Calculated properties

Calculations on a Pca2_1 ZrO2 (001) slab in vacuum (8 cation layers) (polar axis along c, 2 H2O adsorbed on each surface and 1 H⁺ transferred from the positive to the negative surface per 27 Å² cell) with r2SCAN+rVV10 (remark: not checked against measurements) yield a distance between cation planes 7 and 8, counting from the positively polarised side of 2.528 Å.
Calculations on an O vacancy near the interface of amorphous Al2O3 on amorphous InGaZnO4 (1.6 Å into the amorphous InGaZnO4 from interface 2, total charge +1, reaction: H in the O vacancy → the vacancy + H on a nearby anion) with HISS (remark: one path at one site in one model; not checked against measurements) yield an activation barrier in the forward direction of 1.80 eV.
With r²SCAN, we obtain for an O atom (of a hydroxyl; neighbours Ga at 1.91 Å (which has 5 O), Ga at 1.95 Å (5 O); H at 0.978 Å; 0.98 Å from the defect) at interstitial H (charge +1; as a hydroxyl; nearest metals Ga at 2.4 Å, In at 2.5 Å, Ga at 2.5 Å, In at 2.6 Å and In at 3.3 Å) in amorphous ternary oxide containing indium and gallium in a mole ratio of 3 to 1 (remark: such values missed their lab check; a learned potential made the glass; the sign means little, as η is near 1) a ¹⁷O quadrupole coupling constant (C_Q) of 6.68 MHz and an asymmetry parameter of the nuclear quadrupole interaction of 0.79.
With LAK on r2SCAN geometries, we obtain for an In atom (neighbours O at 2.00, 2.05, 2.08 and 2.10 Å; nearest metal Ga at 3.39 Å; 3.41 Å from the defect) at interstitial H (charge 0; as H on metal; nearest metals Zn at 1.7 Å, Ga at 3.0 Å, Zn at 3.4 Å, In at 3.4 Å and In at 3.5 Å) in amorphous indium gallium zinc oxide with an atomic ratio of In:Ga:Zn = 2:1:2 (remark: a learned potential made the glass; the structure isn't a minimum in HSE06; the isotropic part lacks core polarization; this form is never the stable one in HSE06) an isotropic hyperfine parameter a for In-115 of -29.4 MHz, a principal ¹¹⁵In hyperfine coupling constant of least magnitude of -28.4 MHz, a second-strongest principal hyperfine coupling to the indium-115 nucleus of -29.3 MHz and a strongest principal hyperfine coupling to the indium-115 nucleus of -30.7 MHz.
With detailed balance with unit sticking on rev-vdW-DF2, we obtain for Al(C2H5)Br2 adsorbed on the (110) facet of Al3Ti with Al as the terminating layer (remark: this method missed its lab check on binding energies; some starts fell apart, so it may be short-lived) a log10 of the desorption rate constant in s⁻¹ at 200 °C of -2.1, a log10 of the desorption rate constant in s⁻¹ at 300 °C of 1.3 and a log10 of the desorption rate constant in s⁻¹ at 400 °C of 3.7.
With ωB97M-V/SMD//B3LYP-D4 with no outer waters, we obtain for the aqueous conversion of [VOF2(H2O)3] (distorted octahedral, doublet) to [VOF2(H2O)2] (trigonal bipyramidal, doublet) (stoichiometry completed with H₂O(l)) (remark: not checked against measurements) a Gibbs energy change under standard-state conditions at 25 °C of -7.9 kJ mol⁻¹.
Calculations on an S atom (in FS; bonded to F, and to Si of the surface) of reacted SF4 (split into FS (on Si) and 3 × F (on Si)) on Si(100)-p(2×2) (clean, buckled dimers) (coverage 0.85 × 10¹⁴ cm⁻²) with r2SCAN on r2SCAN+rVV10 geometries (remark: other products may be lower; less sure, as electrons probably drifted into a level that the hole pulls down) yield a QTAIM charge of S in the presence of the core hole, including the hole's charge of 0.12 e and a number of electrons gained by the adsorbate on core-hole formation from Bader analysis, which overestimates the charge transfer of 0.53.
Calculations on the reaction Ru(chd)(CO)3 → C9H7O3Ru* + H* (by C-H scission; Ru(chd)(CO)3 = tricarbonyl(1,3-cyclohexadiene)ruthenium) at a full inhibitor layer of 3-hexyne (bound by hexyne → C6H9* + ½ H2; 3.2 per nm²) on bare Ru(0001) surface (1.57 nm² of surface per supercell) with rev-vdW-DF2//r2SCAN+rVV10 (remark: not checked against measurements; an unconfirmed saddle; the inhibitors move aside, over an unknown barrier) yield an energy of the transition state with respect to the separated reactants of 1.69 eV, an energy barrier with respect to the adsorbed state of 2.10 eV and a transition-state energy difference between the inhibited and uninhibited surfaces (inhibited − uninhibited, each at its best site) of 4.10 eV.
Calculations on an O atom (neighbours Zn at 1.91 Å (which has 5 O), Zn at 1.99 Å (4 O), Zn at 2.05 Å (4 O), In at 2.11 Å (5 O)) in amorphous In-Zn oxide (In:Zn = 1:3) (defect-free, quenched sample 4) with HSE06 ΔSCF on r2SCAN geometries (remark: not checked against measurements; a learned potential made the glass) yield an O 1s core-level shift (CLS) from the mean O binding energy in the pristine film of -0.12 eV.
With HSE06 on r2SCAN geometries, we obtain for an O atom (bonded to 3 Ga; 2.73 Å from the defect) at an O vacancy holding one H (charge -1; as H on metal; the missing O was bonded to 2 Ga and 2 Zn; nearest metals Ga at 1.4 Å, Ga at 1.7 Å, Ga at 2.1 Å, Ga at 3.0 Å and Ga at 3.6 Å) in amorphous ternary oxide containing gallium and zinc in a mole ratio of 5 to 1 (remark: such values missed their lab check; a learned potential made the glass; metals trap two of the electrons, and in HSE06 such forms are almost never as stable as charge +1) a ¹⁷O quadrupole coupling constant (C_Q) of 6.17 MHz.
With GGA-PBEsol, we obtain for Al diffusing along the Cu(111)/TiN(111) CSL interface (N termination) (surface cell ratio 4:3, misorientation 30°, ε1 = -2.4% and ε2 = -2.4% in TiN) (remark: the same calculation in r2SCAN missed its lab check; an idealized interface) a sum of migration energy along [-101] and any defect formation energy of 1.09 eV, a sum of migration energy along [1-21] and any defect formation energy of 1.09 eV, a minimum activation energy over directions, referenced to bulk diffusion of -0.89 eV and an activation energy of the triple product sδD_gb minus that of bulk diffusion (easiest direction) of -1.52 eV.
Calculations on the oxidative addition W(CO)5(g) + Si2H6(g) → W(SiH3)2(CO)5(g) with ωB97M-V//ωB97X-D3(BJ) (remark: this method missed its lab check on transition metals' reaction enthalpies; the bond is only partly broken in the product) yield an enthalpy of reaction at 298 K of -101.9 kJ mol⁻¹, a Gibbs free energy of reaction at 100 °C and 1 bar of -37.3 kJ mol⁻¹, a Gibbs free energy of reaction at 200 °C and 1 bar of -19.9 kJ mol⁻¹, a Gibbs free energy of reaction at 300 °C and 1 bar of -2.7 kJ mol⁻¹ and a Gibbs free energy of reaction at 400 °C and 1 bar of 14.4 kJ mol⁻¹.
Calculations on vacancy-compensated Ho-doped Pca2₁ Hf0.5Zr0.5O2, Ho on 6.25% of cation sites and vacancies on 1.56% of O sites (cell and ions relaxed to zero stress, single Hf15Zr15Ho2O63 SQS cell) with DFT-LDA (remark: not checked against measurements) yield a bulk modulus (Voigt–Reuss–Hill average) of 225 GPa and a Hill average of the shear modulus, μH of 105 GPa.
With r²SCAN, we obtain for an O atom (bonded to 2 In and 1 Zn; 3.57 Å from the defect) at interstitial H (charge -1; as a hydroxyl; nearest metals Ga at 2.5 Å, Zn at 2.6 Å, Ga at 2.6 Å, In at 2.8 Å and Ga at 3.0 Å) in a-InGaZnO4 model prepared by cooling at 270 K/ps (remark: not checked against measurements; a learned potential made the glass; metals trap two of the electrons, and in HSE06 such forms are almost never as stable as charge +1; includes a lasting rearrangement of the glass; without the cell's charged background, about 0.2 eV higher per unit of positive charge; with the core hole its sign may differ) an initial-state ΔBE(O 1s) vs. the O mean in the defect-free film of -0.56 eV and an initial-state contribution to the O 1s binding energy shift, referenced to the same atom with no defect present of -0.21 eV.
With r2SCAN + T-matrix and Boltzmann transport, we obtain for substitutional gold on the carbon site (Au_C) in 4H-SiC (4H polytype, C(h) site, q = +3, no phonon-carrier scattering, defect concentration 1×10²⁰ cm⁻³) (remark: this method missed its lab check on dopants that give free carriers) an avg. phonon-defect scattering rate (ΔM only, f = 2 THz) of 5.2 ns⁻¹, an avg. phonon-defect scattering rate (ΔM only, f = 3 THz) of 70 ns⁻¹, an avg. phonon-defect scattering rate (ΔM only, f = 4 THz) of 860 ns⁻¹, an avg. phonon-defect scattering rate (ΔM only, f = 6 THz) of 130 ns⁻¹, an avg. phonon-defect scattering rate (ΔM only, f = 8 THz) of 62 ns⁻¹ and an avg. phonon-defect scattering rate (ΔM only, f = 12 THz) of 79 ns⁻¹.
With ωB97M-V//r2SCAN+rVV10, we obtain for (ethylcyclopentadienyl)(pyrrolyl)ruthenium adsorbed on amorphous Si3N4 with 4.3 NH2 and 4.3 NH per nm² (1.16 nm² cell) (remark: not checked against measurements; one patch of a glass that a learned potential made; the slab has a lower form) a molecular adsorption energy (negative if bound) of -1.06 eV.
Calculations on the gas-phase dissociative ionization e⁻ + SnFBr2 → SnBr2 + F⁺ + 2 e⁻ with PBE0-D3(BJ)//ωB97X-D3(BJ) (remark: not checked against measurements) yield a thermochemical threshold at 0 K of 20.37 eV.
With HSE06 (relaxed in HSE06), we obtain for an interstitial O2 molecule in amorphous In-Ga-Zn oxide (In:Ga:Zn = 1:3:6) (cavity-adjacent site, triplet η¹-O2 on Zn when q = 0, r(Zn–O) = 2.43 Å, terminal O not metal-coordinated) (remark: a learned potential made the glass; not checked against measurements, and a related check on crystals missed; one site in one model) a (0/2-) CTL below the CBM of 0.65 eV, a (0/-) CTL below the CBM of 0.96 eV and a (-/2-) CTL below the CBM of 0.33 eV.
Calculations on the band of the Si-O stretch of O bonded to three Al and Si (mixed with the skeletal bend at Al bonded to six O; symmetric Al-O stretch of O bonded to three Al and Si; one mode per cell) at the reacting site after the step SiMe3(NMe2) → SiMe3* + NMe2* on clean α-Al2O3(0001) surface (computational cell 1.4 nm² in area) with r2SCAN+rVV10 (remark: such values missed their lab check in r2SCAN+rVV10; the product may have lower forms; less sure, as it couples to atoms that were held) yield a band position (harmonic approximation) of 712 1/cm and a harmonic wavenumber with deuterium substituted for hydrogen of 706 1/cm.
With r2SCAN+rVV10, we obtain for the band of the C-C stretch of CH bonded to two C (mixed with the bend of CH bonded to two C; the 2nd highest in wavenumber of 4 such; one mode per cell) at the reacting site after the step O-H* + SiPh(OMe)3 → O-SiPh(OMe)2* + MeOH on (101)-oriented alpha-cristobalite SiO2 with 4.9 Q3 Si-OH surface sites per nm² (computational cell 1.6 nm² in area) (remark: the product may have lower forms) a mean bond distance of the stretching bonds of 1.393 Å, a Cartesian interatomic force constant along the bond of 32.0 eV/Å² and a relative weight of the specified vibration in the band of 75 %.
Calculations on a pair of neutral Sn and Au atoms in vacuum (most stable electronic state found within the spin-unrestricted approach) with scalar-relativistic r2SCAN yield a difference between the numbers of majority- and minority-spin electrons at 1.6 Å of 1, a difference between the numbers of majority- and minority-spin electrons at 1.8 Å of 1, a difference between the numbers of majority- and minority-spin electrons at 2 Å of 1, a difference between the numbers of majority- and minority-spin electrons at 2.2 Å of 1 and a difference between the numbers of majority- and minority-spin electrons at 2.4 Å of 1.
With ωB97M-V/SMD//B3LYP-D4, we obtain for the third transition state in the aqueous cleavage of the Si-F bond of SiF3-F by H3PO4 (3 further explicit waters, etchant at 1 mol/L, associative path; at this point: Si-F breaks and H transfer) a Wiberg bond index of the Si–F bond to the leaving group of 0.13, a net atomic charge of the silicon centre from intrinsic atomic orbitals of 2.02 e and a charge of the departing F atom in the intrinsic atomic orbital basis of -0.53 e.
With RPBE//r2SCAN+rVV10, we obtain for the reaction SiMe2(nOct)(NMe2) → C12H28NSi* + H* (by C-H scission; SiMe2(nOct)(NMe2) = (dimethylamino)dimethyl(octyl)silane) on bare Mo(110) surface (1.54 nm² of surface per supercell) (remark: r2SCAN+rVV10 missed its lab check on barriers; crowded by its periodic images) an energy barrier with respect to the adsorbed state of 0.65 eV and an energy of the transition state with respect to the separated reactants of 1.60 eV.
Calculations on Al(C2H5)3Cl(ads) → Al(C2H5)3(ads) + Cl(ads) on Al-terminated γ-TiAl(110) with harmonic transition-state theory on optB88-vdW//rev-vdW-DF2 (remark: the same calculation in rev-vdW-DF2 missed its lab check on barriers; only an estimate, as no saddle converged) yield a log10(kf/s⁻¹) at 200 °C of 7.2, a log10(kf/s⁻¹) at 300 °C of 8.3, a log10(kf/s⁻¹) at 400 °C of 9.0 and a common logarithm of the rate constant of the back reaction in s⁻¹ per site, at 300 °C and unit coverages of 10.2.
Calculations on a Zn atom (bonded to 4 O; 2.32 Å from the defect) at interstitial H (charge +1; as a hydroxyl; nearest metals Zn at 2.3 Å, In at 2.6 Å, In at 2.6 Å, Zn at 2.6 Å and In at 2.9 Å) in amorphous ternary oxide containing indium and zinc in a mole ratio of 2 to 1 with HSE06 on r2SCAN geometries (remark: such values missed their lab check; a learned potential made the glass) yield a zinc-67 quadrupolar coupling C_Q of -12.0 MHz.
With CCSD(T)//PBE0-D3(BJ), we obtain for the gas-phase reaction [InMe2(NMe2)]2 → 2 InMe2(NMe2) (remark: not checked against measurements) a dissociation enthalpy at 298 K of 210.9 kJ mol⁻¹.
With ωB97M-V//ωB97X-D3(BJ), we obtain for the reaction Ir(CO)(PF3)⁺(g) → Ir(PF3)(g) + CO⁺(g) (remark: not checked against measurements; includes a large, rough spin-orbit shift) a dissociation energy (T = 0 K) of 7.95 eV.
With scalar-relativistic MP2, we obtain for an isolated pair of neutral Li and Tc atoms (lowest electronic state found, spin-unrestricted) (remark: unlike r2SCAN's) a difference between the numbers of majority- and minority-spin electrons at 0.1 Å of 0.00, a difference between the numbers of majority- and minority-spin electrons at 0.125 Å of 0.00, a difference between the numbers of majority- and minority-spin electrons at 0.15 Å of 0.00 and a difference between the numbers of majority- and minority-spin electrons at 0.2 Å of 0.00.
Calculations on a (10-12)-oriented NbSi2 surface (P6422) (outer planes as cut: Si/Si2/Si/NbSi at depths of 0.0/0.5/0.9/1.3 Å) with optB88-vdW//rev-vdW-DF2 (remark: not checked against measurements) yield a surface formation energy (at mid-range chemical potentials) of 2.0 J/m2.
Calculations on the gas-phase dissociative electron attachment e⁻ + SbMe2(NHMe) → SbMe2 + NHMe⁻ with CCSD(T)//ωB97X-D3(BJ) (remark: not checked against measurements) yield a thermochemical threshold at 0 K of 2.10 eV.
Calculations on the aqueous cleavage of the Si-N bond of SiH2(NH2)-NHSiH3 (a cluster model of hydrogen-rich nitride or polysilazane) by F⁻ (associative pathway, 3 additional explicit waters, etchant concentration 1 mol/L) with PBE0-D3(BJ)/SMD//B3LYP-D4 (remark: this method missed its lab check; the change with temperature is unreliable; ωB97M-V's Si-N barriers are far below those from measured etch rates) yield a log10 of the Eyring rate constant per bond (s⁻¹) at 80 °C and 1 M etchant of 0.5.
With HSE06 (relaxed in HSE06), we obtain for oxygen vacancy in amorphous In2O3 (180-atom supercell, sample 6, EF at the CBM, referenced to ½O2) (remark: a learned potential made the glass; not checked against measurements; the highest saddle's energy is only estimated; corrected for the glass's own relaxation) a combined formation (lowest) and long-range migration energy, E_f + Eb, in the +2 charge state of 2.38 eV.